Calculations on an O atom (bonded to 1 In, 1 Ga and 2 Zn; 2.60 Å from the defect) at an O vacancy holding two H (charge +2; as one H on metal and a hydroxyl; the missing O was bonded to 2 In, 1 Ga and 1 Zn; nearest metals Ga at 1.9 Å, In at 2.2 Å, In at 2.6 Å, Zn at 2.6 Å and Zn at 3.5 Å) in low-density amorphous structure of InGaZnO4 at 4.75 grams per cubic centimetre with r2SCAN meta-GGA (remark: not checked against measurements; a learned potential made the glass; without the cell's charged background, about 0.2 eV higher per unit of positive charge; with the core hole its sign may differ) yield a ΔEB(O 1s, initial state) with respect to the pristine-film O average of 0.83 eV and an initial-state ΔBE(O 1s) vs. the same atom without the defect of 0.53 eV.
With r2SCAN meta-GGA, we obtain for an O atom (bonded to 1 Ga and 3 Zn; 2.64 Å from the defect) at interstitial H (charge -1; as H on metal; nearest metals Ga at 1.7 Å, In at 1.9 Å, Zn at 2.7 Å, In at 3.1 Å and Zn at 3.2 Å) in amorphous multicomponent oxide with In, Ga and Zn cations in a mole ratio of 1:1:2 (remark: not checked against measurements; a learned potential made the glass; usually not the lowest form at this charge; without the cell's charged background, about 0.2 eV higher per unit of positive charge; with the core hole its sign may differ) a ΔEB(O 1s, initial state) with respect to the pristine-film O average of 0.25 eV and an initial-state ΔBE(O 1s) vs. the same atom without the defect of -0.21 eV.
Calculations on an O atom (bonded to 3 In and 1 Zn; 2.94 Å from the defect) at interstitial H (charge -1; as H on metal; nearest metals Zn at 1.6 Å, Zn at 1.7 Å, In at 2.6 Å, In at 2.7 Å and In at 3.5 Å) in amorphous multicomponent oxide with In, Ga and Zn cations in a mole ratio of 3:1:1 with r2SCAN meta-GGA (remark: not checked against measurements; a learned potential made the glass; usually not the lowest form at this charge; includes a lasting rearrangement of the glass; without the cell's charged background, about 0.2 eV higher per unit of positive charge; with the core hole its sign may differ) yield a ΔEB(O 1s, initial state) with respect to the pristine-film O average of -0.24 eV and an initial-state ΔBE(O 1s) vs. the same atom without the defect of 0.01 eV.
With r2SCAN meta-GGA, we obtain for an O atom (bonded to 3 In and 1 Ga; 3.96 Å from the defect) at interstitial H (charge -1; as a hydroxyl; nearest metals Zn at 2.5 Å, In at 2.6 Å, In at 2.6 Å, Zn at 2.9 Å and Ga at 3.0 Å) in amorphous multicomponent oxide with In, Ga and Zn cations in a mole ratio of 2:2:1 (remark: not checked against measurements; a learned potential made the glass; metals trap two of the electrons, and in HSE06 such forms are almost never as stable as charge +1; includes a lasting rearrangement of the glass; without the cell's charged background, about 0.2 eV higher per unit of positive charge; with the core hole its sign may differ) a ΔEB(O 1s, initial state) with respect to the pristine-film O average of 0.10 eV and an initial-state ΔBE(O 1s) vs. the same atom without the defect of -0.05 eV.